First-principles data

[r²SCAN+rVV10] a shorted capacitor of wurtzite ZnO (0001) between Zr-ended ZrN(111) electrodes, 8 cation planes thick, rock-salt ZrN strained to fit the film, single domain, planes counted from the interface that the polarization points away from (remark: not checked against measurements; an interface reacted): out-of-plane polar cation–anion displacement δz in cation plane 1 = 2.90 Å, out-of-plane polar cation–anion displacement δz in cation plane 2 = 0.61 Å, out-of-plane polar cation–anion displacement δz in cation plane 3 = 0.62 Å, out-of-plane polar cation–anion displacement δz in cation plane 4 = 0.62 Å, out-of-plane polar cation–anion displacement δz in cation plane 5 = 0.62 Å, out-of-plane polar cation–anion displacement δz in cation plane 6 = 0.62 Å
[r²SCAN+rVV10] bare rutile SnO₂(110), reaction Hf(NMe2)4 → Hf(NMe2)3* + NMe2* (dissociative adsorption), A = 1.29 nm² per surface cell (remark: not checked against measurements; charge probably enters the slab's conduction band, so it's sensitive to the k-mesh and method; sensitive to the slab's thickness): ΔE_rxn from the separated reactants to the product, at the most favourable site found = -5.60 eV
[r²SCAN+rVV10] tetragonal (P42/nmc) phase of ZrO₂ with cation-site Sc on 6.25% of cation sites and anion-site H on 3.12% of anion sites, σ = 0, single SQS configuration, Zr₃₀Sc₂O₆₂H₂: effective coordination number of scandium = 6.5, mean bond length around Sc = 2.138 Å, effective coordination number of zirconium = 6.7, mean bond length around Zr = 2.154 Å, effective coordination number of oxygen = 3.4, mean bond length around O = 2.154 Å
[r²SCAN] amorphous In-Zn oxide (In:Zn = 2:1), In atom (bonded to 5 O; 3.95 Å from the defect) at interstitial H (charge -1; as H on metal; nearest metals In at 1.7 Å, Zn at 1.8 Å, In at 2.1 Å, In at 3.3 Å and In at 3.4 Å) (remark: not checked against measurements; a learned potential made the glass; usually not the lowest form at this charge; without the cell's charged background, about 0.2 eV higher per unit of positive charge; with the core hole its sign may differ): In 1s binding energy shift in the initial-state approximation, relative to the In mean in the pristine film = 0.24 eV, initial-state In 1s core-level binding energy shift relative to the same atom in the defect-free structure = 0.11 eV
[r²SCAN with a full core hole] amorphous indium zinc oxide with an atomic In:Zn ratio of 1:2, O atom (neighbours Zn at 1.91 Å (which has 4 O), In at 2.09 Å (6 O), In at 2.10 Å (6 O)), no defects, quench #5, broadening = 1 eV, energy calibrated to expt. ZnO peak (remark: not checked against measurements; a learned potential made the glass): oxygen K-edge photoabsorption cross section at peak 1 of 2 = 0.89 Mb, O K-edge XAS peak cross-section (peak 2 of 2) = 0.87 Mb
[transition-state theory with Eckart tunneling on PW6B95-D3(BJ)//ωB97X-D3(BJ)] gas-phase abstraction Ti(CH3)2Cp2 + CH3 → Ti(CH2)(CH3)Cp2 + CH4 (remark: not checked against measurements): common logarithm of the high-pressure limiting rate coefficient in cm³ molecule⁻¹ s⁻¹ at 100 °C = -16.8, common logarithm of the high-pressure limiting rate coefficient in cm³ molecule⁻¹ s⁻¹ at 200 °C = -16.1, common logarithm of the high-pressure limiting rate coefficient in cm³ molecule⁻¹ s⁻¹ at 300 °C = -15.6, common logarithm of the high-pressure limiting rate coefficient in cm³ molecule⁻¹ s⁻¹ at 400 °C = -15.2
[rev-vdW-DF2] α-quartz SiO2(10-10) with 7.6 vicinal silanols per nm², band of the O-H stretch of hydrogen-bonded OH bonded to Hf and Si (the higher in wavenumber of 2 such; one mode per cell) at the reacting site after the step O-H* + HfCl4 → O-HfCl3* + HCl, 1.3 nm² cell (remark: the product may have lower forms): average length of the stretching bonds = 0.984 Å
[r²SCAN+rVV10] freestanding (111)-oriented ZrO₂ thin film 6 cation layers thick, cut from the ferroelectric orthorhombic Pca2_1 phase, polar axis c, with 1 × (OH⁻ added on the positive face and H⁺ added on the negative face), doped with 1 Ge for Zr per 46 Å² cell, dopants in the outermost cation layer at the polarization's positive face (remark: not checked against measurements): mean bond-vector displacement upon doping in cation plane 1, counted from the positive polarization face = 0.38 Å, mean bond-vector displacement upon doping in cation plane 2, counted from the positive polarization face = 0.13 Å, mean bond-vector displacement upon doping in cation plane 3, counted from the positive polarization face = 0.05 Å, mean bond-vector displacement upon doping in cation plane 4, counted from the positive polarization face = 0.01 Å, mean bond-vector displacement upon doping in cation plane 5, counted from the positive polarization face = 0.00 Å, mean bond-vector displacement upon doping in cation plane 6, counted from the positive polarization face = 0.00 Å
[PBE0-D3(BJ)/SMD//B3LYP-D4 with 12 explicit outer waters] the aqueous equilibrium [Ba(H2O)9]²⁺ + HPO4²⁻ ⇌ [Ba(HPO4)(H2O)7] + 2 H2O, ligand, in any protonation state: phosphate (remark: the same calculation in ωB97M-V/SMD missed its lab check; the method's mean absolute error on like measurements is 3.3 log units): lg K for complex formation at 25 °C = 0.3
[PBEsol on HSE06 geometries] baddeleyite (ZrO₂), Nb_Zr-Mg_Zr associate, charge -2, spin 1/2, about C1 symmetry, nucleus: Nb with 7 O at 1.99 to 2.28 Å, part of the defect and with the most spin: net unpaired spin inside the atomic Voronoi polyhedron = 0.636 electrons
[r²SCAN] ordered In₀.₅Al₀.₅P (P-4m2), Bi_In defect: number of unpaired electrons (q = +2) = 0.0, number of unpaired electrons (q = +1) = 1, number of unpaired electrons (q = 0) = 0.0, local magnetic moment on the Bi atom in charge state +1, within its PAW sphere = -0.01 μB
[RPBE] molybdenite (MoS₂) (P6₃/mmc), Se_S-C_S associate, C_3v-symmetric center with charge 0, 2H host at measured lattice parameters: average distance between the defect C atom and 3 neighboring Mo atoms = 2.021 Å